Calculated properties

Compound & Symmetry & Functional & Result \\
\hline
RePd12 & Im-3, no. 204 & GFN1-xTB (tight binding) & shear modulus (Hill average) 37.48 GPa; Young's modulus (Hill average) 102.7 GPa; elastic constant C11 180.9 GPa; elastic constant C12 108.0 GPa; elastic constant C44 38.19 GPa; Poisson's ratio (Hill average) 0.371 \\
Cs2CdPb & Cmcm, no. 63 & optB88-vdW & shear modulus (Hill average) 5.64 GPa; Young's modulus (Hill average) 14.90 GPa; Poisson's ratio (Hill average) 0.320; longitudinal speed of sound in a polycrystal 2.008 km/s; transverse speed of sound in a polycrystal 1.033 km/s \\
PdTe & F-43m & PET-OMAD-S (machine-learned potential) & shear modulus (Hill average) 5.31 GPa; Young's modulus (Hill average) 15.59 GPa; energy relative to the P63/mmc structure 264.7 meV/atom; Poisson's ratio (Hill average) 0.469; longitudinal speed of sound in a polycrystal 3.503 km/s; transverse speed of sound in a polycrystal 0.853 km/s \\
Cd2Hg5S7 & R3m, no. 160 & PET-OMat-S (machine-learned potential) & shear modulus (Hill average) 16.46 GPa; Young's modulus (Hill average) 44.50 GPa; elastic constant C11 73.21 GPa; elastic constant C12 42.18 GPa; elastic constant C13 34.04 GPa; elastic constant C33 84.10 GPa \\